First-principles data

Within N12, rhombohedral Fr2BaPbF6 [R3, no. 146] is found to have an energy of mixing from FrPbF3 and FrBaF3 in the R3c structure of 2.537 meV/atom.

tetragonal Ca4PbO5 [I4/m, no. 87] was studied in RS-DDH, where its theoretical band gap equals 4.19 eV.

tetragonal RbKNa2S2 [P4mm, no. 99] was studied in PBEsol+SOC, where its theoretical band gap equals 2.29 eV.

rhombohedral LiCa2AgF6 [R3, no. 146] was studied in r²SCAN+D4, where its lowest optical phonon at the zone centre (negative if imaginary) equals 60.83 cm⁻¹, its mean electronic relative permittivity equals 2.271, its long-wavelength refractive index (mean over directions) equals 1.507 and its birefringence (extraordinary less ordinary index) equals -0.007.

monoclinic SrAl2O4 [C2, no. 5] (+1.5% biaxial strain parallel to (010), zero out-of-plane strain) was studied in r2SCAN meta-GGA, where its mean distance to the nearest neighbour equals 1.867 Å, its shortest distance from Sr to its first shell of neighbours equals 2.528 Å and its longest distance from Sr to its first shell of neighbours equals 2.755 Å.

SrAg2Zn [R3m] was studied in MACE-MPA-0 (machine-learned potential) (remark: without LO-TO splitting), where its highest zone-center phonon frequency equals 145 cm⁻¹.

NiAs-type MgSe was studied in DD-RSH-CAM, where its theoretical band gap equals 3.56 eV. In the lab, MgSe (zinc blende, F-43m) shows a band gap of 4.05 eV (300 K).

monoclinic Cu3AlGa2O6 [C2/m, no. 12] was studied in DFT (PBEsol) (remark: without LO-TO splitting), where its highest zone-center phonon frequency equals 721 cm⁻¹.

SnGeSi4 [I-4m2] was studied in PET-OMAD-S (machine-learned potential) (remark: without LO-TO splitting), where its highest zone-center phonon frequency equals 457 cm⁻¹.

Within HSEsol, ThCr2Si2-type LaNi2As2 (remark: without LO-TO splitting) is found to have a highest zone-center phonon frequency of 247 cm⁻¹.

Within TASK, tetragonal Ag2LaInSi [I4mm, no. 107] is found to have a density of states within about 0.2 eV of the Fermi level of 0.329 states/eV per atom.

Within HSE06+D3(BJ), trigonal Sn3S5Se [P31m, no. 157] ((0001)-plane biaxial strain: +1.5%) is found to have a lowest optical phonon at the zone centre (negative if imaginary) of 68.78 cm⁻¹.